First-principles data

HSE06-D3(BJ)//r2SCAN+rVV10 predicts that the reaction In* + SnCl4(g) → [1 Sn in In's place, with 1 Cl adsorbed]* + InCl3(g) at a top In atom (originally bonded to 5 O) on clean In₂O₃(111) surface of the bixbyite phase (1.78 nm² slab cell) (remark: not checked against measurements) has a calculated reaction energy of the conversion reaction of -1.10 eV.

PBEsol (partly with r2SCAN force constants) + T-matrix and Boltzmann transport gives the Be_Si defect in β-trisilicon tetranitride (BTE-RTA, T = 300 K, q = -2, n_def = 1e20 cm⁻³, carrier-phonon scattering not included) (remark: the same calculation in r2SCAN missed its lab check on dopants that give free carriers; the defect's scattering is probably a little low; the change in the bonds probably reaches beyond the atoms calculated; this method makes the pure crystal's conductivity far too high) a 50% accumulation frequency of the lattice thermal conductivity of 4.3 THz and a phonon MFP at 50% thermal conductivity accumulation of 250 nm.

r2SCAN with semicore states predicts that an In atom (bonded to 6 O at 2.09 to 2.27 Å) in amorphous In-Ga-Zn oxide (In:Ga:Zn = 2:2:1) (defect-free, quenched sample 5) (remark: such values missed their lab check, which had only other elements; a learned potential made the glass) has a quadrupole coupling constant C_Q of ¹¹⁵In of 186 MHz.

transition-state theory with Eckart tunneling on r2SCAN-D4//ωB97X-D3(BJ) predicts that the gas-phase reaction CH3CH2OH + Si(OCH3)(OSiH3)3 → CH3OH + Si(OSiH3)3(OCH2CH3) (second reactant: a molecular model of a methoxy group; surface modeled: silica) (remark: not checked against measurements) has a log10 of the high-pressure-limit rate constant (cm³ molecule⁻¹ s⁻¹) at 100 °C of -26.6, a log10 of the high-pressure-limit rate constant (cm³ molecule⁻¹ s⁻¹) at 200 °C of -24.6, a log10 of the high-pressure-limit rate constant (cm³ molecule⁻¹ s⁻¹) at 300 °C of -23.2 and a log10 of the high-pressure-limit rate constant (cm³ molecule⁻¹ s⁻¹) at 400 °C of -22.2.

LDA + Kubo-Greenwood on PBEsol geometries gives randomly placed H atoms on N sites in Mo2N (I41/amd) (3.1 per 100 lattice sites, or 9% of the N sites, atoms at rest, averaged over directions) (remark: not checked against measurements; may be somewhat high, as the method gives the perfect crystal a resistivity too; the perfect host distorts too; even the perfect host changes shape in PBEsol, so it may not keep this structure) a ρ0 of 46.0 μΩ·cm and a residual resistivity per unit defect concentration of 15 μΩ cm per % of sites.

DD-PBE0 on HSE06 geometries gives the Cr_Si defect in 4H-carborundum (4H polytype, charge -2, spin 2, on the quasi-cubic site of Si, about C3v symmetry, nucleus: Si with 4 C at 1.83 to 1.92 Å, 3.09 Å from the atom with the most spin, mean of 3 alike) (remark: the isotropic part lacks core polarization) an isotropic hyperfine interaction with the ²⁹Si nucleus of -9.46 MHz and a b(²⁹Si) (A∥ = a + 2b) of -0.40 MHz.

r2SCAN gives the N_O defect in ordered Hf₀.₅Zr₀.₅O₂ (Pc, monoclinic) (polar orthorhombic phase, alternating Hf and Zr (001) planes, +3 charge state, 3-fold coordinated O site, C1 symmetry) (remark: the structure may be metastable in r2SCAN) an average N–O bond length over 2 bonds to the defect N of 1.451 Å and a total spin magnetic moment of 0 Bohr magnetons.

r2SCAN gives the midpoint of the γ-line for 1/6[112̄] slip on (111) in a disordered fcc Ag₀.₉₁₇Mg₀.₀₈₃ solid solution (no solute redistribution) (remark: not checked against measurements) a gamma-surface energy (GSFE) of 98.2 mJ/m².

RPBE//r2SCAN+rVV10 gives the reaction CCTBA → Co2(CO)5(C6H10)* + CO* (CCTBA = dicobalt hexacarbonyl tert-butylacetylene) on clean Ru(0001) (in-plane cell area 1.01 nm²) (remark: not checked against measurements; other bonds change too) a reaction energy from the separated reactants to the adsorbed products, with the surface annealed of -3.07 eV.

harmonic transition-state theory on rev-vdW-DF2 predicts that the reaction Ti(CH3CH(CH2)CH3)I3* → TiI3* + CH3CH(CH2)CH3* on Al-terminated Al3Ti(110) (remark: this method missed its lab check on barriers; the program warned about an electronic state) has a log10 of the rate constant of the forward reaction in s⁻¹ at 200 °C of 8.4, a log10 of the rate constant of the forward reaction in s⁻¹ at 300 °C of 9.2, a log10 of the rate constant of the forward reaction in s⁻¹ at 400 °C of 9.7 and a log10 of the site-normalized backward rate constant in s⁻¹ at unit coverages, 300 °C of 7.3.

r2SCAN+rVV10 gives BCl3 adsorbed on amorphous SiO₂ after drying, with exposed, strained Si and a free OH coverage of 1.4 per nm² (in-plane cell area 1.45 nm²) (remark: one patch of a glass that a learned potential made; the slab has a lower form) a shortest boron–oxygen distance, from the molecule to the surface of 1.61 Å, a shortest chlorine–hydrogen distance, from the molecule to the surface of 2.48 Å, a maximum relative elongation of the molecule's B–Cl bonds on adsorption of 6 % and an adsorbate net charge from Bader analysis of -0.03 e.

ωB97M-V//ωB97X-D3(BJ) gives the gas-phase dissociation SnH2Ph⁻ → SnH2⁻ + Ph (remark: not checked against measurements) a ΔE_diss(0 K) of 3.02 eV.

r2SCAN ΔSCF on r2SCAN+rVV10 geometries gives an O atom (in C5O5W; bonded to C, and to W of the surface) of reacted W(CO)6 (split into C5O5W (on W) and CO (on W)) on clean W(110) (adsorbed at an areal density of 0.88/nm²) (remark: its lab check passed, but had no case like this; other products may be lower) an EB(O 1s) (EF = 0, calibrated to one experimental line) of 530.84 eV.

a collision-limit estimate on PBE0-D3(BJ) gives the gas-phase reaction Ge(dmap)2 → Ge(dmap) + dmap (dmap: 1-dimethylamino-2-propoxo) (remark: not checked against measurements) a log10 of an upper bound on the high-pressure rate constant in s⁻¹ at 200 °C of -19.5, a log10 of an upper bound on the high-pressure rate constant in s⁻¹ at 300 °C of -12.3 and a log10 of an upper bound on the high-pressure rate constant in s⁻¹ at 400 °C of -7.3.

r2SCAN predicts that ZrO₂ in the monoclinic P21/c phase, Sc substituting on 6.25% of cation sites and F on 3.12% of anion sites (fully relaxed, single Zr₃₀Sc₂O₆₂F₂ SQS) (remark: not checked against measurements) has a pseudocubic lattice parameter, shortest axis of 5.158 Å, an intermediate pseudocubic lattice parameter of 5.211 Å and a long-axis lattice parameter of the pseudocubic cell of 5.335 Å.

r2SCAN gives a Zn atom (bonded to 3 O; 3.24 Å from the defect) at interstitial H (charge +1; as a hydroxyl; nearest metals Ga at 2.4 Å, In at 2.6 Å, In at 2.7 Å, In at 2.8 Å and In at 3.1 Å) in amorphous oxide with a metal composition of In:Ga:Zn = 2:1:3 (remark: not checked against measurements; a learned potential made the glass; without the cell's charged background, about 0.2 eV higher per unit of positive charge; with the core hole its sign may differ) an initial-state chemical shift of the Zn 1s binding energy from its mean in the defect-free film of 1.03 eV and a defect-induced initial-state shift in the Zn 1s binding energy of the same atom of 0.10 eV.

HSE06 ΔSCF on r2SCAN+rVV10 geometries predicts that a C atom (in C5H3F6O2; bonded to H, O and 2 C) of reacted hexafluoroacetylacetone (enol) (turned into C5H3F6O2 (with H from the slab, on Si)) on Si(111) slab with every first-layer Si singly terminated by H (adsorbed at an areal density of 0.87/nm²) (remark: not checked against measurements; other products may be lower) has a C 1s binding energy shift relative to C bonded to O and 2 C in gas-phase Hhfac (heavy-atom neighbors at 1.23, 1.43 and 1.54 Å) of -2.67 eV.

r2SCAN+rVV10 gives a C atom (bonded to H and 3 C) of gaseous 1-isopropylcyclopentadiene (iPrCpH) (isolated-molecule calculation) a C–H bond length of 1.10 Å, a smallest bonded C–C distance of 1.50 Å and an upper end of the C–C bond-length range of 1.53 Å.

transition-state theory on rev-vdW-DF2//r2SCAN+rVV10 predicts that the reaction O-H* + Ru(chd)(CO)3 → O-Ru(CO)3(chd·H)* (Ru(chd)(CO)3 = tricarbonyl(1,3-cyclohexadiene)ruthenium) on amorphous MoO₃ with 4.1 × 10¹⁴ OH/cm² (model of Mo native oxide) (10 Pa gas pressure, 1.46 nm² cell) (remark: this method missed its lab check on sticking probabilities; an electron probably moves on adsorption; one patch of a glass that a learned potential made; with estimated vibrations) has an Arrhenius activation energy at 250 °C, relative to the adsorbed state of 0.88 eV, a log10 of the surface reaction rate constant relative to the adsorbed state, k in s⁻¹, T = 250 °C of 4.1 and a log10 of the gross forward rate per site in s⁻¹ at 250 °C, not corrected for the reverse reaction of -2.4.

r2SCAN+rVV10 gives the Ruddlesden-Popper form of Ba₃Ti₂O₇ (stress-free, space group Fmm2, the ideal Ruddlesden-Popper cell's axes a ≤ b) (remark: not checked against measurements; functionals disagree on how polar it is) an avg. Ti polar shift ∥ a of 0.089 Å, an average polar displacement of Ti along b of 0.089 Å and an average polar displacement of Ti along c of 0.000 Å.

r2SCAN+rVV10 predicts that Hf substituting for Al at the 180° domain wall on (213̄0) in wurtzite AlN (IDB* model, kink interval 2½ cells, step mechanism: kink motion, charge: +1, wall area per defect: 123 Å²) (remark: not checked against measurements) has an activation energy for motion of an equal area of pristine domain wall of 1.518 eV.

scalar-relativistic Hartree-Fock predicts that an isolated Na⁰–Sc⁰ atom pair (lowest state found, referenced to the free atoms) (remark: not checked against measurements) has a pair potential V(r) at r = 2.6 Å of 0.922 eV and a pair potential V(r) at r = 2.8 Å of 0.520 eV.

r2SCAN predicts that the P_O defect in zirconium oxide (P4₂/nmc, tetragonal) has a nearest-neighbour P–O distance, charge state +7 of 1.67 Å, a magnitude of the P displacement from its lattice site for defect charge +7 of 1.64 Å, a nearest-neighbour P–O distance, charge state +1 of 1.73 Å and a magnitude of the P displacement from its lattice site for defect charge +1 of 0.33 Å.

ωB97M-V/C-PCM//B3LYP-D4 with no outer waters gives the reaction [Ru(H₂O)₆]³⁺ + HPO₄²⁻ ⇌ [Ru(HPO₄)(H₂O)₅]⁺ + H₂O in aqueous solution (ligand, in any protonation state: phosphate) (remark: the same calculation in ωB97M-V/SMD missed its lab check) a log10 K_assoc at T = 25 °C of 43.5.

ωB97X-D3(BJ) gives the gas-phase conversion of TiI₄ to Ti(NH₂NH)I₃ via protonolysis by N₂H₄ with release of HI a S(products) − S(reactants) at 298 K and 1 bar of 3.3 J/(mol K) and a ZPE correction to ΔH_rxn of -13.7 kJ/mol.

harmonic transition-state theory on r2SCAN+rVV10//rev-vdW-DF2 gives the reaction MoOBr* → MoO* + Br* on Si-terminated hexagonal MoSi2(10-11) (remark: the same calculation in rev-vdW-DF2 missed its lab check on barriers; the surface itself rearranges) a log10 of the rate constant of the forward reaction in s⁻¹ at 200 °C of 4.1, a log10 of the rate constant of the forward reaction in s⁻¹ at 300 °C of 5.5, a log10 of the rate constant of the forward reaction in s⁻¹ at 400 °C of 6.6 and a log10 of the site-normalized backward rate constant in s⁻¹ at unit coverages, 300 °C of 8.0.

r2SCAN gives an In atom (bonded to 5 O at 2.06 to 2.27 Å) in amorphous In-Ga-Zn oxide (In:Ga:Zn = 3:1:1) (defect-free, quenched sample 3) (remark: such values missed their lab check, which had only other elements; a learned potential made the glass; the sign means little, as η is near 1) a quadrupole coupling constant C_Q of ¹¹⁵In of 242 MHz and an EFG asymmetry parameter η of 1.

ωB97M-V/C-PCM//B3LYP-D4 gives the solution-phase reaction SiF₂(OSiH₃)₂ + H₂SO₄ → SiF₂(OSiH₃)(OS(O)₂(OH)) + SiH₃(OH) (solvent: water) (1 M undissociated species in pure water, implicit solvent only) (remark: checked against only a few measurements) a Gibbs free energy of reaction at 25 °C of 41.4 kJ/mol.

r2SCAN gives diffusion of the Si self-interstitial along the coincidence interface of tetragonal MoSi2(110) with β-Si3N4(0001) (periodic interface cell with 3:1 surface cells, 29.9° between the lattices, Si₃N₄ strain 3.1% × 2.8%) (remark: this method missed its lab check; an idealized interface; may depend on the cell's width) a diffusion barrier along [1̄11] of 1.78 eV, an Em (in-plane, ⊥ [1̄11]) of 1.78 eV, an excess migration barrier over bulk for the easiest direction of 1.37 eV and a migration barrier in the easiest direction minus the bulk's, plus the segregation energy of -4.85 eV.

scalar-relativistic r2SCAN predicts that an isolated Nb⁰–Ba⁰ atom pair (lowest state found, referenced to the free atoms) (remark: not checked against measurements) has a pair potential V(r) at r = 0.8 Å of 643.1 eV, a pair potential V(r) at r = 0.9 Å of 410.9 eV, a pair potential V(r) at r = 1 Å of 271.0 eV, a pair potential V(r) at r = 1.1 Å of 180.5 eV, a pair potential V(r) at r = 1.2 Å of 120.7 eV and a pair potential V(r) at r = 1.3 Å of 80.88 eV.

HSE06 ΔSCF gives an O atom (bonded to 2 Hf at 1.93 to 1.94 Å with an angle of 154°; 5.7 Å from the defect's centre; 4.7 Å into the amorphous HfO2 from the interface) at an O vacancy (charge -1; spin moment 1 μB; 1.7 Å into the amorphous HfO2 from the interface) in a stack of amorphous HfO₂ on an amorphous Al₂O₃ substrate (remark: atoms' shifts narrowly missed their lab check; one small model of the interface; the mean of any spin-split line; includes a wider rearrangement of the stack) a ΔBE (O 1s, same atom, with defect minus without) of 0.14 eV.

r2SCAN+rVV10 predicts that wurtzite AlN with Zn on 16.7% of the cation sites and Zr on 16.7% of the cation sites ((0001) film at +2% biaxial strain, one quasi-random Al32Zn8Zr8N48 cell) (remark: this method missed its lab check) has an ε∞ (E ⊥ c) of 5.27 and an out-of-plane optical dielectric constant (parallel to c) of 5.46.